Calculated properties

MnP-type nickel monosilicide (Pnma), (001) face, t_film = 11.2 Å by LDA (remark: doubtful: it includes the strain energy of another functional's geometry) → surface energy per unit area 2.22 J m⁻²